DFT results

| compound | case | functional | remark | mean effective coordination number of Be | mean bond length of Be [Å] | mean Bader charge of Be [e] | shortest distance from Be to O vacancy [Å] | mean change in the bond vectors far from the dopants [Å] |
|---|---|---|---|---|---|---|---|---|
| isolated slab with 6 metal-atom layers built from bulk P42/nmc ZrO2 in the (101) orientation | indexed on a 3.6 × 3.6 × 5.2 Å cell, bare, doped with 1 Be for Zr and 1 O vacancy per 45 Å² cell, dopants in the outermost cation layer | r2SCAN+rVV10 | not checked against measurements | 3.0 | 1.564 | 1.73 | 3.35 | 0.03 |